With LDA, we obtain for a neutral sulfur vacancy (VS) (4-fold site) in cubic Bi5S8 (F-43m, cubic) (in the bismuth-rich limit, using a cell of 26 atoms) (remark: doubtful: it includes the strain energy of another functional's geometry) a defect formation energy of -0.48 eV.